1. 2×1-reconstructed Ge(001), otherwise H-terminated, reaction SnH4(g) → SnH3* + H* (dissociative adsorption) at the two atoms of one dimer (bare Ge and bare Ge), surface supercell of 2.56 nm²: r²SCAN+rVV10 zero-point correction to the activation barrier (from the adsorbed state) -0.02 eV, zero-point correction to the transition-state energy (relative to the separated reactants) 0.01 eV, zero-point correction to the adsorption energy before reaction 0.04 eV, zero-point correction to the reaction energy (from the separated reactants to the product) 0.06 eV
2. OH-terminated SiO2(101) (α-cristobalite, single silanols, 4.9 OH nm⁻²), etch step (*O)2HfF2 + H2O(g) → (*O)HfF2(OH) + *OH (H2O breaking the Hf-O back bond; once the site has reacted with 1 HF; Hf in place of the reacting Si atom; the site also has a dative bond to *OH), in-plane cell area of 1.63 nm²: r²SCAN+rVV10 zero-point correction to the activation barrier (from the adsorbed state) -0.04 eV, zero-point correction to the transition-state energy (relative to the separated reactants) 0.06 eV, zero-point correction to the adsorption energy before reaction 0.1 eV, zero-point correction to the reaction energy (from the separated reactants to the product) 0.07 eV
3. otherwise clean Si(001)-2×1, reaction SiHCl2* → SiHCl* + Cl* (decomposition of an adsorbed fragment; the group's Cl moves to a surface Si atom that is three or more bonds from its site, and its Si atom bonds to a surface Si atom that is two bonds from its site) at the two atoms of one dimer (Si-SiHCl2 and Si-H), 2.36 nm² cell: r²SCAN+rVV10 zero-point correction to the activation barrier (from the start of the path) -0.02 eV
4. (100)-oriented Si0.5Ge0.5 with every surface dimer passivated as Si–OH and Ge–H, on alternate sides of the dimer row, etch step (*Ge)(*GeH)(*Si)Si(OH) + H2O(g) → (*Ge)(*GeH)Si(OH)2 + *SiH (H2O breaking the Si-Si back bond), initial d(Si–O) = 1.66 Å, d(Si–Si) = 2.36 Å, d(Si–Ge) = 2.40 and 2.47 Å at the reacting Si, 2.36 Å bond cleaved, 1.22 nm² supercell: r²SCAN+rVV10 (remark: one random arrangement of the alloy) zero-point correction to the activation barrier (from the adsorbed state) -0.06 eV, zero-point correction to the transition-state energy (relative to the separated reactants) 0.06 eV, zero-point correction to the adsorption energy before reaction 0.12 eV, zero-point correction to the reaction energy (from the separated reactants to the product) 0.04 eV
5. clean InN(11-20) surface, reaction Si (adatom) + In (top layer) → Si (top layer) + In (adatom) (an adatom's exchange into the top layer), surface supercell of 1.40 nm²: r²SCAN+rVV10 zero-point correction to the activation barrier -0.02 eV, zero-point correction to the reaction energy 0.04 eV